MnCl2 (space group C2/m), -3% biaxial strain in the (001) plane, other dimensions held / PBEsol / largest spin moment on one atom 4.273 μB
Pr2CdTiO6 (space group Fm-3m) / PBEsol / largest spin moment on one atom 2.021 μB
La2RuAlO6 (space group P4/mmm), at 3 GPa / r²SCAN+rVV10 (remark: doubtful) / largest spin moment on one atom 0.751 μB
NiPtF6 (space group No. 148), +1.5% (0001) biaxial strain, out-of-plane dimension fixed / LDA+U / largest spin moment on one atom 1.715 μB
Sr2TiMnO6 (space group No. 123), P4/mmm atomic arrangement with 33% mixed pairs / PBE / largest spin moment on one atom 2.505 μB
MnTiCl6, two-dimensional crystal, ε_biax = -2.4% in plane / PBE / largest spin moment on one atom 4.302 μB
SrCo2Ge2O8 (space group P1) / PBE+U / largest spin moment on one atom 3.040 μB
Ni2SbO5 (space group No. 141) / PBE+U / largest spin moment on one atom 1.690 μB